Computed values

At the PBE0-D3(BJ) level, gaseous WI3 shows a W-I bond length (central atom to ligand) of 2.576 angstrom, a partial charge on the central W from IAO population analysis of 0.64 e and a QTAIM atomic charge q(W) at the central atom of 1.15 e.
At the a collision-limit estimate on ωB97M(2)//PBE0-D3(BJ) level, the gas-phase reaction GaMe2(nPr) → GaMe2 + nPr (remark: not checked against measurements) shows an upper limit of log10 k∞ (k∞ in s⁻¹) at 200 °C of -14.4, an upper limit of log10 k∞ (k∞ in s⁻¹) at 300 °C of -8.5 and an upper limit of log10 k∞ (k∞ in s⁻¹) at 400 °C of -4.4.